Calculated properties

At the PET-OMAD-S (machine-learned potential) level, tetragonal Co2Si2Zr [I4/mmm, no. 139] (at 20 GPa) shows a volume per atom of 12 Å³ per atom.